{"formula": "BF3 adsorbed on bare InP(110)", "case": "coverage 0.68 per nm², intact", "xc": "r²SCAN+rVV10", "sum of the net atomic Bader charges over the adsorbate [e]": -0.37, "vacuum level shift upon adsorption [eV]": 0.35}